Fe6NiGaN2 (Fm-3m), Ni_Ga^0 defect, 40 atoms per supercell, pure elements as reference by DFT-r2SCAN => E_f 0.03 eV
MgPd5Zn2 (I4/mmm) by DFT-PBEsol => E_form -0.56 eV per atom
Hf5Ta2C7 (P-1), neutral B interstitial, 28-atom cell by HSE12s => near-Fermi-level density of states (DOS, window half-width ≈ 0.4 eV) 0.188 states/eV per atom
Ag5Al (P-62m), (10-10) surface, 17.1 Å film by DFT-PBEsol => surface energy 1.19 J/m2
Sr4RhPt (C2/c) by DFT-PBEsol => near-Fermi-level density of states (DOS, window half-width ≈ 0.4 eV) 0.462 states/eV per atom
ZrMoGe (Pnma), (010) surface, 5.3 Å film by DFT-HSE06 (remark: doubtful: it includes the strain energy of another functional's geometry) => surface energy 2.56 J/m2
Sn2InSbSe5 (Cmc21), two-dimensional structure, 1 layer thick by HSE12s => conduction band minimum below the vacuum level 3.77 eV
Li2SrAsH (Cmcm), (100) face, film thickness 4.2 Å by SG4 => surface energy 0.73 J/m2
LiRuO3 (P21/m), (001) face, film thickness 7.1 Å by DFT-r2SCAN => mean NN distance 1.863 Å, distance between the top and bottom atomic planes of the slab 6.555 Å, smallest interatomic separation 1.793 Å
NaUO4 (R-3m), V_O^0 defect (4-fold site), 24 atoms per supercell, pure elements as reference by DFT-r2SCAN => E_f -0.61 eV
BaMgCu2 (P63/mmc) by DFT-PBEsol => near-Fermi-level density of states (DOS, window half-width ≈ 0.2 eV) 0.584 states/eV per atom
LaIrRhSb2 (P4/nmm) by vdW-DF-cx (remark: doubtful: it includes the strain energy of another functional's geometry) => E_form -0.65 eV per atom
Sr2FeAuO6 (R-3), La_Sr defect, substitution level 1/6 by DFT-r2SCAN (remark: not the ground state) => net spin magnetisation per cell 14 μ_B, maximum local spin moment 3.739 μ_B
Rh3Si (I4/mcm), (101) face, film thickness 10.8 Å by DFT-PBEsol => workfunction 4.97 eV
BaSrPtGe (R3m), (11-20) face, film thickness 6.6 Å by DFT (LDA) => near-Fermi-level density of states (DOS, window half-width ≈ 0.2 eV) 0.938 states/eV per atom
CoAgCu3 (I4mm), Ag_Co^0 defect, 25-atom supercell by r2SCAN+rVV10 (remark: doubtful: the cells may be in different spin or electronic states, so their differences needn't come from the stated change) => near-Fermi-level density of states (DOS, window half-width ≈ 0.4 eV) 0.400 states/eV per atom, spin polarization near EF -34.72 %
ordered Sr1.5Ca0.5Pd2CuGe3 (Cm) by vdW-DF2 => calculated band gap 0.00 eV
MgZn2Cd2HgTe6 (Cm) by DFT-HSE06 => mass density 5.665 g/cm^3, mean NN distance 2.733 Å, cell length a 16.82 Å, lattice parameter b 4.518 Å, lattice constant c 10.79 Å, lattice parameter β (conventional cell) 105.8 °
VCr2AlB4 (Pmmm), neutral O interstitial, 32-atom cell by DFT-r2SCAN => near-Fermi-level density of states (DOS, window half-width ≈ 0.4 eV) 0.335 states/eV per atom
PtN2, (001) slab, ~12 Å thick, outermost N replaced by Sb by DFT-PBEsol => workfunction 3.84 eV
Ta3V3Si2 (R32) by DFT-PBEsol => E_form -0.38 eV per atom
LaCoAl6 (P4/mmm) by DFT-PBEsol => near-Fermi-level density of states (DOS, window half-width ≈ 0.4 eV) 0.392 states/eV per atom
La4RuAu (C2/c), (001) face, film thickness 12.2 Å by vdW-DF2 (remark: doubtful: it includes the strain energy of another functional's geometry) => surface energy 0.95 J/m2
ordered Ga0.25Al0.75Sb (Pmm2) by DFT-r2SCAN => calculated largest eigenvalue gap in the neighborhood of the Fermi level 1.073 eV, calculated HOMO-LUMO gap 1.073 eV
LiZrPdAl (F-43m), Hf substituting for Zr, 1 in 8 by r2SCANh => calculated largest eigenvalue gap in the neighborhood of the Fermi level 1.323 eV, calculated HOMO-LUMO gap 1.323 eV
MoRh3Zn2 (P4/mmm), (110) face, film thickness 8.0 Å by optB88-vdW (remark: doubtful: it includes the strain energy of another functional's geometry) => surface energy 2.29 J/m2
zircon-type EuCrO4, (100) face, film thickness 3.6 Å by DFT-HSE06 => maximum local spin moment 6.437 μ_B
SrPt2CuSi2 (P-3m1) by HSEsol => calculated band gap 0.00 eV
Ca2ZnNSb (P21/m) by optB88-vdW (remark: doubtful: it includes the strain energy of another functional's geometry) => E_form -0.91 eV per atom
PdIn2 (Fm-3m), (111) face, film thickness 14.7 Å by DFT-r2SCAN => calculated band gap 0.00 eV
Ca4Mg3 (R-3) by HSEsol => near-Fermi-level density of states (DOS, window half-width ≈ 0.4 eV) 0.715 states/eV per atom
Zr4AuAg (P4/mmm), (110) face, film thickness 4.6 Å by DFT-r2SCAN => workfunction 3.98 eV